Simulation summary

VTaC2, slab model of the (100) surface, about 13 Å thick, with Nb for the outermost V by HSE → average DOS within approximately ±0.2 eV of the Fermi level 0.270 states/eV per atom
tetragonal LaMnRuP2 [I-4m2], neutral native P interstitial, 25-atom cell by r2SCAN+SOC → average DOS within approximately ±0.4 eV of the Fermi level 0.578 states/eV per atom
monoclinic Ag4SiSe4(0 1 0) slab [Cm], 8.8 Å film by GGA-PBEsol → CBM depth below vacuum 5.13 eV
Sc2Rh6B [Fm-3m] by GGA-PBEsol → heat of formation -0.77 eV per atom
Co6Ga5Al [Cmmm] by PET-OMat-S (machine-learned potential) → heat of formation -0.33 eV per atom
La2Pt3PdSn2 [P3m1] by HSE → average DOS within approximately ±0.2 eV of the Fermi level 0.443 states/eV per atom
tetragonal ZrTe [P4/nmm], two-dimensional structure, 3 layers by DFT-LDA → E_vac − EF 3.81 eV
tetragonal ordered Ta0.2Nb0.8Mn(1 0 1) slab [P4/mmm], 8.9 Å film by HSE → average DOS within approximately ±0.2 eV of the Fermi level 0.382 states/eV per atom